compound, symmetry, system, method, remark, result
zinc-blende AlAs, F-43m, "Si on Al's site next to a vacancy of As, in its lowest form at each charge", DD-r2SCAN, not checked against measurements, "defect relaxation volume in charge state -1 at EF = E_VBM -26.7 Å3; relaxation volume (charge state -1, electron reservoir at the CBM) -23.8 Å3; lower bound over defect orientations of the formation energy change per unit tensile biaxial strain in the (001) plane, charge -1, Fermi level at VBM 131 meV/%; maximum dE_f/dε over defect orientations for biaxial tensile strain in the (001) plane, q = -1, EF at the VBM 147 meV/%; lowest slope of formation energy vs. tensile strain among defect orientations, uniaxial stress along [110], charge -1, Fermi level at the valence band maximum -12 meV/%; max. dE_f/dε over orientations (uniaxial stress ∥ [110], tensile ε > 0, q = -1, EF = E_VBM) 141 meV/%"
elemental silicon, -, "(Au_Si–Na_i) defect complex, ground-state structure at each charge state q", DD-r2SCAN, the spin is unsure, "defect relaxation volume in charge state +1 at EF = E_VBM 16.8 Å3; relaxation volume (charge state +1, electron reservoir at the CBM) 14.1 Å3; lower bound over defect orientations of the formation energy change per unit tensile biaxial strain in the (001) plane, charge +1, Fermi level at VBM -248 meV/%; maximum dE_f/dε over defect orientations for biaxial tensile strain in the (001) plane, q = +1, EF at the VBM -73 meV/%; lowest slope of formation energy vs. tensile strain among defect orientations, uniaxial stress along [110], charge +1, Fermi level at the valence band maximum -150 meV/%; max. dE_f/dε over orientations (uniaxial stress ∥ [110], tensile ε > 0, q = +1, EF = E_VBM) -34 meV/%"
β-trisilicon tetranitride, -, "(Ge_Si–V_N) defect complex, ground-state structure at each charge state q", DD-r2SCAN, not checked against measurements, "defect relaxation volume in charge state +1 at EF = E_VBM 1.7 Å3; relaxation volume (charge state +1, electron reservoir at the CBM) 4.0 Å3; sensitivity of the defect formation energy to biaxial tensile strain in the (001) plane, charge state +1, electron chemical potential at the VBM -201 meV/%; lowest slope of formation energy vs. tensile strain among defect orientations, uniaxial stress along [100], charge +1, Fermi level at the valence band maximum -128 meV/%; max. dE_f/dε over orientations (uniaxial stress ∥ [100], tensile ε > 0, q = +1, EF = E_VBM) 44 meV/%"
germanium, -, "(Si_Ge–O_i) defect complex, ground-state structure at each charge state q", DFT (r2SCAN), -, "relaxation volume of the defect with charge 0 11.1 Å3; min. slope of formation energy vs. (001) biaxial tensile strain across orientational variants of the defect, charge 0 -68 meV/%; biaxial strain coefficient of the defect formation energy ((001) plane, tensile positive), highest value over all orientations, charge state 0 -63 meV/%; strain derivative of the defect formation energy for uniaxial stress along [110] (tensile strain positive), charge state 0, minimum over defect orientations -78 meV/%; rate of change of the formation energy with uniaxial-stress tensile strain along [110], q = 0, highest value over orientations 10 meV/%"
bixbyite yttrium sesquioxide, -, "(Al_Y–Zr_Y) defect complex, ground-state structure at each charge state q", DFT (r2SCAN), not checked against measurements, relaxation volume of the defect with charge 0 -13.8 Å3
TaC, Fm-3m, "P trapped at a vacancy of Ta, P next to 3 C", DFT (r2SCAN), "rough, from a coarse k-mesh", relaxation volume -0.5 Å3
zinc monoxide, -, "Au_i, at the global minimum of its migration energy profile", DFT-PBEsol, a rival form or path lies close; not checked against measurements, "defect relaxation volume in charge state +1 at EF = E_VBM 22.0 Å3; relaxation volume (charge state +1, electron reservoir at the CBM) 23.6 Å3"
hafnium zirconate, No. 7, "(C_O–Ta_Hf) defect complex, ordered alloy, ground-state structure in each charge state", DFT (r2SCAN), not checked against measurements, "defect relaxation volume in charge state -1 at EF = E_VBM 3.3 Å3; relaxation volume (charge state -1, electron reservoir at the CBM) 1.2 Å3; sensitivity of the defect formation energy to biaxial tensile strain in the (001) plane, charge state -1, electron chemical potential at the VBM -34 meV/%; slope of defect formation energy vs. tensile strain, uniaxial stress along [100], charge -1, Fermi level at the valence band edge 7 meV/%"